{"formula": "antipolar orthorhombic (Pbca) Hf0.75Zr0.25O2 with Ge on 3.12% of the cation sites", "case": "stress-free, one quasi-random Hf23Zr8GeO64 cell", "xc": "r2SCAN+rVV10", "effective coordination number of germanium": 5.8, "average bond length l_av of Ge [angstrom]": 1.955, "effective coordination number of hafnium": 6.8, "average bond length l_av of Hf [angstrom]": 2.133, "effective coordination number of zirconium": 6.8, "average bond length l_av of Zr [angstrom]": 2.146}